First-principles data

rev-vdW-DF2 gives Al(CH₃)₂Cl adsorbed on the Al-terminated (001) face of θ-CuAl₂ after preadsorption of 6.8 CH₃ species per nm² (1.46 nm² cell) (remark: the surface itself rearranges) an Al–C bond length in the adsorbate of 1.96 angstrom and an Al–Cl bond length in the adsorbate of 2.16 angstrom.

rev-vdW-DF2 gives AlCpCl2 adsorbed on Al/Co-terminated CoAl(110) an Al–C bond length in the adsorbate of 2.14 angstrom and a longest intra-adsorbate Al-Cl bond length of 2.31 angstrom.

rev-vdW-DF2 predicts that AlCpI2 adsorbed on Al/Ir-terminated IrAl(110) (remark: some starts fell apart, so it may be short-lived) has an Al–C bond length in the adsorbate of 2.12 angstrom and a longest intra-adsorbate Al-I bond length of 2.75 angstrom.